First-principles data

tetragonal Ni9Co2Cr (space group No. 123), tungsten-for-chromium substitution (W(Cr)), 1/4 substitution by r2SCAN meta-GGA → electronic DOS in a window of about ±0.4 eV centered on the Fermi energy 1.060 states/eV per atom, degree of spin polarisation around EF -46.68 %, cell spin magnetic moment 42.32 μ_B, max. atomic spin moment ms 2.617 μ_B
monoclinic NiCuSrF6 (space group No. 5) by HISS → max. atomic spin moment ms 1.810 μ_B
D022 Al3Ta, tungsten-for-tantalum substitution (W(Ta)), 1/9 substitution by r2SCAN meta-GGA → substitution energy E_sub 0.84 eV
Co3Cu2NiAl6 (space group Pm) by r2SCAN meta-GGA → average distance from Co to its 8 nearest neighbors 2.470 Å, average distance from Cu to its 8 nearest neighbors 2.515 Å
PtAu (space group Pmmn) by HSE06 hybrid DFT → V/N 16.3 Å³ per atom
tetragonal AgRb5O2Te (space group No. 123), neutral silver vacancy defect (Vac(Ag)), 36-atom supercell by r2SCAN meta-GGA → cell spin magnetic moment 1 μ_B, max. atomic spin moment ms 0.536 μ_B
tetragonal FeCa4O5 (space group No. 87), (100)-oriented surface, film thickness 7.3 Å by r2SCAN meta-GGA → electron affinity 1.04 eV
rhombohedral Cu3BaS3 (space group No. 148), iodine-for-sulfur substitution (I(S)), 1/12 substitution by HSE06 hybrid DFT (remark: doubtful: the average over energy may be far from the value at the Fermi level itself, and can even change the other way) → electronic DOS in a window of about ±0.4 eV centered on the Fermi energy 0.397 states/eV per atom
orthorhombic GeO2 (space group No. 62) by HSE06 hybrid DFT → a 5.150 Å, unit-cell edge length b 3.738 Å, unit-cell edge length c 8.011 Å, crystal density 4.506 g cm⁻³, avg. NN distance rNN 1.767 Å, min. internuclear distance 1.736 Å [lab value: GeO2 (tetragonal, P42/mnm): density 6.239 g/cm³ (298 K)]
orthorhombic AgPd3 (space group No. 65) by v2-sregTM → electronic DOS in a window of about ±0.4 eV centered on the Fermi energy 1.079 states/eV per atom
In4AsNSb2 (space group Pm) by r2SCAN meta-GGA → polycrystalline shear modulus in the Voigt-Reuss-Hill approximation 23.95 GPa, VRH Young's modulus 62.98 GPa, mixing enthalpy with respect to Pmc21 In2AsSb and Pmc21 In2NSb 45.58 meV/atom, Poisson's ratio (Hill) 0.315, Vickers hardness (empirical model) 3.617 GPa, longitudinal wave velocity of the polycrystalline aggregate 3.862 km/s
monoclinic TiZrHf2Se8 (space group No. 12), 2D form, 2L by r2SCAN+D3(BJ) → energy of cleavage 0.42 J/m^2
TaNbNi2Si4 (space group P4mm) by HSE03 → calculated bandgap energy 0.00 eV
tetragonal In3AgSb2Te2 (space group No. 115), neutral antisite antimony on the silver sublattice (Sb(Ag)), 32-atom cell, chemical potentials of the pure elements by r2SCAN meta-GGA → defect formation energy 2.11 eV
orthorhombic Ag3SbTe4 (space group No. 31), tin-for-antimony substitution (Sn(Sb)), 1/4 substitution by DFT (PBEsol) → electronic DOS in a window of about ±0.4 eV centered on the Fermi energy 0.362 states/eV per atom
trigonal Al3GaAsSb3 (space group No. 156), (11-20)-oriented surface, film thickness 8.5 Å by DFT-LDA → ionisation energy 5.24 eV
orthorhombic ZnCu4Sr2Si3 (space group No. 21), arsenic-for-silicon substitution (As(Si)) (4-fold site), 1/9 substitution by r2SCAN meta-GGA → electronic DOS in a window of about ±0.4 eV centered on the Fermi energy 0.389 states/eV per atom
MoPt2-type Pt2W, (010)-oriented surface, film thickness 7.9 Å by DFT (PBEsol) → electronic DOS in a window of about ±0.2 eV centered on the Fermi energy 0.920 states/eV per atom
trigonal Mg5CaP4 (space group No. 164), neutral phosphorus vacancy defect (Vac(P)) (next to 7 Mg), 40-atom cell, chemical potentials of the pure elements by PET-OMat-S (machine-learned potential) → defect formation energy 2.76 eV
monoclinic Ge5S2Se2Te (space group No. 8), (010)-oriented surface, film thickness 7.8 Å by SG4 → calculated Eg (direct) 0.825 eV
rhombohedral Al3PtRu4Ti2 (space group No. 160), neutral antisite aluminum on the titanium sublattice (Al(Ti)) (next to 6 Al, 1 Pt and 7 Ru), 30-atom cell, chemical potentials of the pure elements by r2SCAN meta-GGA → defect formation energy 0.43 eV
tetragonal Be2CaN2 (space group No. 140) by DFT (PBEsol) → calculated Eg (direct) 2.549 eV
rhombohedral Ga2RaBr6 (space group No. 146) by HSE06+D3(BJ) → calculated Eg (direct) 4.215 eV
KTlO2 (space group R-3m), (11-20) surface, 6.9 Å film by HISS → calculated Eg (direct) 3.552 eV